{"compound": "GaRh2Ca", "space_group": "P6_3/mmc, #194", "method": "r2SCAN meta-GGA", "worst-axis resistivity scaling figure of merit ρ0 × λ [×10⁻¹⁶ Ω m²]": 26.9}
{"compound": "InWNb6", "space_group": "Pm-3, #200", "method": "r2SCAN meta-GGA", "density of states at the Fermi energy including spin-orbit interaction [per eV per atom]": 0.64}
{"compound": "Al5Ni", "space_group": "I4/mcm, #140", "method": "r2SCAN meta-GGA", "average volume of nickel atoms by Bader partitioning [Å^3]": 27.6, "average volume of aluminum atoms by Bader partitioning [Å^3]": 13.1}
{"compound": "SnZnTl2S4", "space_group": "I-42m, #121", "method": "r²SCAN with spin–orbit coupling", "valence-band spin-splitting energy [meV]": 0.00, "spin splitting of the conduction band [meV]": 0.00, "conduction band spin splitting parameter αc [eV Å]": 0.09}
{"compound": "SnBaRb2O4", "space_group": "I-4, #82", "method": "r2SCAN meta-GGA", "average volume of rubidium atoms by Bader partitioning [Å^3]": 28.3, "average volume of barium atoms by Bader partitioning [Å^3]": 28.4, "average volume of tin atoms by Bader partitioning [Å^3]": 15.1, "average volume of oxygen atoms by Bader partitioning [Å^3]": 20.8}
{"compound": "AlSnS2", "space_group": "R-3m", "method": "r2SCAN meta-GGA", "electric field gradient Vzz at Al [×10²¹ V/m²]": 0.24, "aluminum electric field gradient (EFG) asymmetry parameter": 0.00, "absolute value of eQV_zz/h at the aluminum nucleus [MHz]": 0.834, "highest Al NQR frequency [MHz]": 0.250, "electric field gradient Vzz at Sn [×10²¹ V/m²]": 4.16, "tin electric field gradient (EFG) asymmetry parameter": 0.00}
{"compound": "V2FeNi6", "space_group": "C2/m", "method": "r2SCAN meta-GGA", "worst-axis resistivity scaling figure of merit ρ0 × λ [×10⁻¹⁶ Ω m²]": 19.1, "transport spin polarization Pt [%]": 14}
{"compound": "cubic perovskite potassium cadmium fluoride", "method": "HSE06 hybrid DFT", "theoretical min. direct gap [eV]": 7.07, "theoretical band gap with SOC [eV]": 5.10}